Computed values

1. GaMgLa₃SrO₈ (Amm2): DFT-HSE06 net spin moment 0.0 μ_B/atom
2. Ru₂Si (Pnma): DFT-r2SCAN V/N 13 Å3/atom
3. Sc₄Ba₃O₉ (R3̄m): r2SCAN+rVV10 shear modulus G 70 GPa, Young's modulus of elasticity 179 GPa
4. FeLaGe₂O₇ (P2₁/c): r2SCAN+U mass density 5.26 g/cm³, decomposition energy (negative if stable) 3 meV atom⁻¹